Within r2SCAN, ZrCu2P2 (Cmcm) is found to have a mean Zr Bader volume of 12.8 Å^3, a mean Cu Bader volume of 11.5 Å^3 and a mean P Bader volume of 17.8 Å^3. Within r2SCAN, Sr2Te3O8 (C2/c) is found to have a mean Sr Bader volume of 17.8 Å^3, a mean Te Bader volume of 22.9 Å^3 and a mean O Bader volume of 18.1 Å^3. Mn6Co5Ni (Immm) was studied in r2SCAN, where its mean Mn Bader volume equals 10.6 Å^3, its mean Co Bader volume equals 12.6 Å^3 and its mean Ni Bader volume equals 12.9 Å^3. Ca2Pt2Al (C2/c) was studied in r2SCAN, where its mean Ca Bader volume equals 14.0 Å^3, its mean Pt Bader volume equals 32.6 Å^3 and its mean Al Bader volume equals 13.3 Å^3. Within r2SCAN, Sc3Au2Al (P4/mmm) is found to have a mean Sc Bader volume of 11.5 Å^3, a mean Au Bader volume of 28.3 Å^3 and a mean Al Bader volume of 25.2 Å^3. Co4InS8 (F-43m) was studied in r2SCAN, where its mean Co Bader volume equals 9.4 Å^3, its mean In Bader volume equals 18.5 Å^3 and its mean S Bader volume equals 21.6 Å^3. Within r2SCAN, Sr2CaPt (Pnma) is found to have a mean Sr Bader volume of 26.9 Å^3, a mean Ca Bader volume of 30.6 Å^3 and a mean Pt Bader volume of 57.3 Å^3. Ba2LuUO6 (I4/m) was studied in r2SCAN+U, where its mean Ba Bader volume equals 23.6 Å^3, its mean Lu Bader volume equals 11.6 Å^3, its mean U Bader volume equals 14.9 Å^3 and its mean O Bader volume equals 14.6 Å^3.